LiYbCd in P6̄m2 (-1.5% uniaxial strain along [11-20]) was studied in r2SCAN, where its DOS near EF (about ±0.2 eV) equals 0.674 states/eV per atom, its strain energy Es equals 0.789 meV atom⁻¹ and its uniaxial stress σ (positive in tension) equals -0.536 GPa.

Lu₂Mo₂C₃ in C2/m (+1.5% biaxial strain in the (001) plane, other dimensions held) was studied in OFR2, where its DOS near EF (about ±0.2 eV) equals 0.330 states/eV per atom.

Within r2SCAN, Ca₄CdSn₂ in R3̄m (at 2 GPa) is found to have a DOS near EF (about ±0.2 eV) of 0.184 states/eV per atom.

Within HSE12s, Ru₇Ga₃ in C2/m is found to have a DOS near EF (about ±0.2 eV) of 0.424 states/eV per atom.

NbRuCoGa in F4̄3m (on the lattice of NbRuCoAl) was studied in LDA, where its DOS near EF (about ±0.2 eV) equals 0.837 states/eV per atom, its mean Fermi velocity ⟨vF⟩ equals 2.255 10⁵ m/s, its spin polarization near the Fermi level equals 28.35 % and its max. atomic spin moment ms equals 0.561 μB.

Within WC, CdMnO₃ in I4/mcm (on the lattice of CdTiO3) is found to have a DOS near EF (about ±0.2 eV) of 0.185 states/eV per atom, a spin polarization near the Fermi level of 88.56 % and a max. atomic spin moment ms of 2.793 μB.

MgAu₅Ag₂ in I4/mmm was studied in WC, where its DOS near EF (about ±0.2 eV) equals 0.284 states/eV per atom.

Within PBEsol, ordered PdSi₀.₂₅Ge₀.₇₅ in Pmm2 is found to have a DOS near EF (about ±0.2 eV) of 0.744 states/eV per atom.

Within optPBE-vdW, Ca₃Y in P4/nmm is found to have a DOS near EF (about ±0.2 eV) of 1.371 states/eV per atom.

Cu₆CoNi in P6̄m2 was studied in PBEsol, where its DOS near EF (about ±0.2 eV) equals 0.571 states/eV per atom and its max. atomic spin moment ms equals 1.547 μB.

Within mBEEF, L21 FeCo₂Ge (-1% biaxial strain in the (001) plane) is found to have a DOS near EF (about ±0.2 eV) of 0.180 states/eV per atom, a mean Fermi velocity ⟨vF⟩ of 8.485 10⁵ m/s, a spin polarization near the Fermi level of 66.27 %, a max. atomic spin moment ms of 3.079 μB, a strain energy Es of 1.556 meV atom⁻¹ and a mean in-plane stress (negative in compression) of -2.481 GPa.

Within HSE06, RePt2SSe5 in P3m1 is found to have a DOS near EF (about ±0.2 eV) of 0.124 states/eV per atom, a spin polarization near the Fermi level of -25.54 % and a max. atomic spin moment ms of 2.311 μB.